potassium lead tantalum oxide K2PbTa2O7 (I4/mmm) / r2SCAN / formation energy per atom -2.61 eV per atom
rubidium yttrium oxide RbYO2 (R-3m), [11-20]–[1-100] shear strain: +2.25% / HSE06@PBE / calculated minimum direct band gap 5.439 eV